Simulation summary

a 4-atom Mg cluster on Si(111), with one H on each top Si atom, unreacted with the surface
functional: HSE06+D3(BJ)//r2SCAN+rVV10
remark: the same calculation in r2SCAN+rVV10 missed its lab check; a larger cell may hold a lower, longer shape; rests on an intact structure that is metastable against reacting with the surface; the program warned about an electronic state
energy of the heaped or upright form less the flat-lying form: -0.03 eV

the gas-phase ion-pair formation e⁻ + Rh(CO)(PF3) → Rh(PF3)⁻ + CO⁺ + e⁻
functional: PBE0-D3(BJ)//ωB97X-D3(BJ)
remark: not checked against measurements
thermochemical threshold energy at 0 K: 14.34 eV

gas-phase dissociative ionization e⁻ + ZnEt2(NMe3) → ZnEt(NMe3) + C2H5⁺ + 2 e⁻
functional: PBE0-D3(BJ)//ωB97X-D3(BJ)
remark: not checked against measurements
thermochemical threshold energy at 0 K: 10.91 eV

a single Ir adatom at a B step (with a triangular microfacet), with Sb in every second site of its edge, of Ir(111)
functional: transition-state theory on r2SCAN+rVV10
remark: this method missed its lab check on barriers; the search for paths was incomplete; the adatom is metastable, as it's lower once it enters or rearranges the surface; a saddle lies slightly off the traced path; the added element's arrangement is assumed
rate per path of descending the step by a hop (25 °C): 7.9e-07 s⁻¹
rate per path of descending the step by a hop (100 °C): 0.0038 s⁻¹
rate per path of descending the step by a hop (250 °C): 58 s⁻¹
rate per path of descending the step by a hop (400 °C): 12000 s⁻¹

Pca2₁ ZrO2 with 6.25% La on cation sites, compensated by vacancies on 1.56% of O sites, (111)-oriented film, ε = +1% (biaxial), one Zr30La2O63 special quasirandom structure, monodomain, x1 along the long cell axis, x3 along P referenced to fluorite
functional: r²SCAN
remark: not checked against measurements
elastic constant C44: 76 GPa
elastic constant C55: 61 GPa
elastic constant C66: 93 GPa

migration of N along a Σ3 [1-10](111) symmetric tilt grain boundary in fcc-Rh
functional: PBEsol
remark: the same calculation in r2SCAN missed its lab check
activation energy including any defect formation (along [1-10]): 1.24 eV
activation energy including any defect formation (along [11-2]): 1.24 eV
activation energy in the easiest direction minus the bulk's: -0.16 eV
activation energy in the easiest direction minus the bulk's, plus the segregation energy: -0.16 eV

isolated Al2O3(100) slab of 6 cation layers built from the θ phase (C2/m), indices based on a 11.8 × 2.9 × 5.6 Å unit cell, 2×1 supercell, coverage of 2 HCl per 33 Å² on each side
functional: PBEsol on r2SCAN+rVV10 geometries
remark: not checked against measurements
surface energy (mean of both faces, relative to the crystal and free HCl at 0 K): 0.28 J/m2
energy relative to the bulk α (corundum, R-3c) phase and free HCl at 0 K: 141.6 meV per cation
energy of the crystal that it was cut from relative to the bulk α (corundum, R-3c) phase: 94.7 meV per cation
energy change from the bare film (per HCl taken up, negative if favorable): -0.461 eV

Mo(CH3)Cl4* → MoCl4* + CH3* on Mo(321)
functional: harmonic transition-state theory on r2SCAN+rVV10//rev-vdW-DF2
remark: the same calculation in rev-vdW-DF2 missed its lab check on barriers; only an estimate, as no saddle converged
log10 of the forward rate constant in s⁻¹ (200 °C): 12.1
log10 of the forward rate constant in s⁻¹ (300 °C): 12.2
log10 of the forward rate constant in s⁻¹ (400 °C): 12.3
log10 of the backward rate constant in s⁻¹ (300 °C, per site at unit coverages): -0.9